First-principles data

Calculations on Cs3H4In2 (C2/c, monoclinic) with r2SCAN+rVV10 yield a mean atomic volume of 30 Å3/atom.
Calculations on CsO7P2Rb3 (C2/m, monoclinic) with r2SCAN yield a mean atomic volume of 18 Å3/atom.
Calculations on FeNb2O9Sr3 (P-1, triclinic) with r2SCAN+U yield a mean atomic volume of 13 Å3/atom.
With r2SCAN, we obtain for AuNi14Pt (Amm2, orthorhombic) a mean atomic volume of 11 Å3/atom.
With r2SCAN, we obtain for NaPuAs2O7 (P1) a mean atomic volume of 15 Å3/atom.
With r2SCAN, we obtain for NO3Ra2U (Immm, orthorhombic) a mean atomic volume of 19 Å3/atom.
With r2SCAN, we obtain for La2Ir4Ge3As (P-4m2) a mean atomic volume of 19 Å3/atom.
With r2SCAN, we obtain for Rh3Y4Zr (I4/mcm, tetragonal) a mean atomic volume of 22 Å3/atom.
Calculations on GeNiO6Sb (P-31c, trigonal) with r2SCAN+U yield a mean atomic volume of 11 Å3/atom.
With r2SCAN+rVV10, we obtain for ordered CsI0.75Cl0.25 (Cmmm, orthorhombic) a mean atomic volume of 53 Å3/atom.
With r2SCAN, we obtain for CrSbSe (P213, cubic) a mean atomic volume of 22 Å3/atom.
Calculations on BBa2PPd6 (R-3m, rhombohedral) with r2SCAN yield a mean atomic volume of 19 Å3/atom.